Computed values

crystal	symmetry	system	functional	remark	result
NTa	#189	point defect Ga_Ta, most favorable crystallographically distinct site	r2SCAN meta-GGA	not checked against measurements; may not be converged with the cell's size	dissolution energy of Ga with elemental bulk Ga and Ta as reference states 3.28 eV
AlNi	#221	I at a vacancy trap on the Ni sublattice, I with 8 Al and 6 Ni neighbors, including Ni vacancy formation, chemical potentials from gaseous I2 for I and the pure element for Ni	r2SCAN meta-GGA	not checked against measurements	solution energy E_sol excluding zero-point energy 6.87 eV; solution energy E_sol including zero-point energy 6.89 eV
AlMo₃	#223	point defect Pd_Mo, rich limits from the elemental reference phases or the onset of spontaneous vacancy formation, neglecting secondary compound phases	optB86b-vdW on r2SCAN geometries	not checked against measurements	dissolution energy of Pd from bulk Pd (Mo-rich) 0.85 eV; dissolution energy of Pd from bulk Pd (Al-rich) 0.55 eV
PtAl2	Fm-3m	interstitial Br, most stable site, Br takes a site of Pt and pushes that atom out, Br next to 8 Al and 1 Pt, host Pt displaced off the lattice sites, Br taken from HBr with release of H2	RPBE on rescaled r2SCAN geometries	not checked against measurements; the lowest interstitial has a host atom off its site, which may take a high barrier to reach; in the undisturbed crystal it would dissolve less, bind to vacancies much more strongly and perhaps move faster	solution energy E_sol excluding zero-point energy 1.94 eV; ΔE_sol (with r2SCAN ZPE correction) 1.94 eV
NbAl3	I4/mmm	Bi on Nb's site, rich limits set by the pure elements or spontaneous vacancies, ignoring other compounds	r2SCAN meta-GGA	not checked against measurements	dissolution energy of Bi from bulk Bi (Nb-rich) 6.29 eV; dissolution energy of Bi from bulk Bi (Al-rich) 4.37 eV
vitreous MgAl₂O₄	-	one triplet O2 molecule, guest in the most stable position of one cell, its centre 2.47 Å from the nearest atom of the empty glass, nearest guest–host pair O–Al at 2.32 Å	r2SCAN+rVV10	not checked against measurements; a learned potential made the glass; the search can miss sites where the gas takes an electron or reacts; the gas is partly an ion, which semilocal DFT favours	solution energy (relative to the free gas, negative if bound) 1.16 eV; zero-point correction to the dissolution energy 0.05 eV
RhSi	#62	point defect Ti_Si	optB86b-vdW on r2SCAN geometries	not checked against measurements	dissolution energy of Ti with elemental bulk Ti and Si as reference states 0.95 eV
an extra Ca atom in amorphous HfO2	-	charge +2, Fermi level at mid-gap, mean over cells' lowest sites	DD-PBE0 on r2SCAN geometries	not checked against measurements; a learned potential made the glass	E_sol (ref. free Ca atom) -5.83 eV
ZrC	Fm-3m	Zn on Zr's site	optB86b-vdW on r2SCAN geometries	not checked against measurements	dissolution energy of Zn with elemental bulk Zn and Zr as reference states 6.48 eV
Mo_i in amorphous Y₂Si₂O₇	-	q = 0, average of the lowest-energy sites of the cells	HSE06 on r2SCAN geometries	not checked against measurements; a learned potential made the glass	E_sol (ref. free Mo atom) -1.29 eV
Ru2Al3	I4/mmm	Pd on Al's site, the lowest of the inequivalent sites	r2SCAN meta-GGA	not checked against measurements	dissolution energy of Pd with elemental bulk Pd and Al as reference states 1.82 eV
Si₂Zr	#63	point defect Pt_Zr	RPBE on r2SCAN geometries	not checked against measurements	dissolution energy of Pt with elemental bulk Pt and Zr as reference states 2.30 eV